First-principles data

formula  space group  theory  B0 [GPa]
Al4Ge2IrY  R-3m  r2SCAN  99
Cs2FeO4  Pnma  r2SCAN+U  26
ScMgRhGa  F-43m  r2SCAN  105
AgInTeSe  Cc  r2SCAN+rVV10  49
GaRuSc2  P4/mmm  r2SCAN  113
Cu2MgSi2  I4/mmm  r2SCAN  109
Fe2Ge4LaY  Pm  r2SCAN  88
C6H15ClN2S  P-1  r2SCAN+rVV10  14